YLuGa2O6 (#121), P = 7.5 GPa; DFT-PBE; a-axis lattice constant 5.308 Å; c-axis lattice parameter 7.584 Å; calculated density 7.761 g/cm³; mean distance to the closest neighbouring atom 2.004 Å; distance from gallium to the closest atom in its first coordination shell 1.896 Å; longest Ga–neighbour distance in the first coordination sphere 1.962 Å
Ba2ZrTiSe6 (#25); PET-MAD-S 1.6 (machine-learned potential); formation energy from the elements -1.79 eV per atom
AgSbSSe (#160); DFT (LDA) (remark: doubtful); average electron effective mass 0.23 m_0
GeSi2N4 (#11), P = 10 GPa; HSE06@PBE; calculated direct gap Eg,dir 5.803 eV
PbSnSbCl (#38); rev-vdW-DF2; electronic DOS in a window of about ±0.2 eV centered on the Fermi energy 0.341 states/eV per atom; mean Fermi speed 6.781 10⁵ m/s
MnFe2Al (#139), +1.5% biaxial strain parallel to (100); DFT-PBEsol; net spin moment 0.00 μB/atom [measured: unstrained MnFe2Al (L21): saturation moment per atom = 0.395 μB (spontaneous magnetisation at 4.2 or 5 K)]
InGaAlAs3 (#8); WC; calculated energy band gap 0.47 eV
In3AlN4 (Cm), +1.5% biaxial strain in the (001) plane; HSE06@PBE; calculated direct gap Eg,dir 1.298 eV
Sc4IrPtGa2 (R-3m), -0.8% biaxial strain in the (0001) plane; DFT-PBEsol; electronic DOS in a window of about ±0.2 eV centered on the Fermi energy 0.491 states/eV per atom; strain energy 1.806 meV/atom; mean in-plane normal stress in the tension-positive convention -1.879 GPa
rock-salt scandium monosulphide (#225); DFT-PBEsol; a-axis lattice constant 5.145 Å; calculated density 3.756 g/cm³; mean distance to the closest neighbouring atom 2.572 Å [measured: a = 5.192 Å (NaCl type), density = 3.66 g/cm³ (x-ray)]
LiMn2O3 (#15), +2% biaxial strain parallel to (100); MACE-MPA-0 (machine-learned potential) (remark: not the ground state); strain energy 4.809 meV/atom; mean in-plane normal stress in the tension-positive convention 3.577 GPa
Ga2InB3As6 (P3m1); rev-vdW-DF2; calculated energy band gap 0.00 eV
Zr12MnCoTe4 (#189); DFT (LDA); formation energy from the elements -0.61 eV per atom
Mo4S6SeTe (#6), P = 8 GPa; GLLB-SC (remark: doubtful: the gap is so narrow that the bands may be inverted); hole conductivity effective mass (directional harmonic mean) 0.657 m_0
Zn4GeSiO8 (#156); SevenNet-0 (machine-learned potential); formation energy from the elements -1.71 eV per atom
HgZn4S3Se2 (R3m); DFT-PBE; elastic stiffness constant C13 42.07 GPa; elastic stiffness constant C33 115.6 GPa; elastic stiffness constant C44 14.98 GPa; Poisson's ratio (Voigt–Reuss–Hill average) 0.354; longitudinal sound velocity vl (polycrystalline) 4.176 km/s; shear sound speed (polycrystalline) 1.985 km/s